iodargyrite (silver(I) iodide) by PBE -> calculated E_g 1.61 eV [experiment: band gap = 2.8 eV (wurtzite, 300 K)]